PET-OMat-S (machine-learned potential) run on TiAgCu₄ (space group F-43m) finished: Hill-averaged shear modulus GH = 63.31 GPa, VRH Young's modulus = 163.7 GPa, second-order elastic constant C11 = 205.8 GPa, second-order elastic constant C12 = 94.42 GPa, second-order elastic constant C44 = 68.96 GPa, νH = 0.293
M06-SX run on TaP₂ (space group P-1) finished: theoretical electronic band gap = 0.00 eV
HSE run on CaAl₂Sb₂ (space group R-3m), keeping the CaAl₂As₂ lattice finished: theoretical electronic band gap = 0.29 eV
r²SCAN run on TaVB4 (space group P6/mmm) finished: phonon resistivity ρph perpendicular to c at room temperature = 10.18 uOhm cm, phonon contribution to the c-axis resistivity at room temperature = 12.80 uOhm cm, electron-phonon coupling strength λ = 0.511, electron mean free path (EMFP) at room temperature = 7.169 nm
r²SCAN run on LaYOs₂Ge₂Si₄ (space group Amm2) finished: density ρ = 7.825 g/cm3, mean distance to the closest neighbouring atom = 2.515 Å, unit-cell edge length a = 6.033 Å, unit-cell edge length b = 6.026 Å, lattice parameter c = 10.11 Å, average distance from the Os site to its 5 nearest neighbors = 2.367 Å
GGA-PBEsol run on ZrW₂Mo₂C₅ (space group P3m1) finished: B0 = 337 GPa
r²SCAN run on TaAl (space group Cmcm) finished: cell volume per atom = 16.5 Å3/atom
r²SCAN run on BaInGa₃ (space group I-4m2) finished: E_f = -0.49 eV/atom